- K₂Au in I4/mcm: DFT (r2SCAN) net spin moment 0.00 μB/atom
- RbPdTlP₂ in Cmcm: DFT (r2SCAN) formation energy from the elements -0.40 eV per atom
- ScTaTcIr in F4̄3m: DFT (r2SCAN) atomic volume 16.1 Å³ per atom
- LiMoO₃(OH)·H₂O in P2₁: hybrid DFT (HSE06) computed bandgap energy 3.91 eV
- Ti₂NiH₄ in I4/mmm: DFT-PBE formation energy from the elements -0.37 eV per atom
- Ca₂AcAsO₆ in R3: DFT-PBEsol density 6.22 g/cm3
- ScCo₃B₂ in P6/mmm: DFT (r2SCAN) formation energy from the elements -0.46 eV per atom
- BaCdTlH in P4/nmm, wavelength: 633, thickness: 10: DFT (r2SCAN) minimum plasma energy over polarizations 1.40 eV, power reflection coefficient at 633 nm 41 %, −ε′/ε″ (633 nm) 0.00, L* 70, a* (+ red, − green) 2, CIE b* -7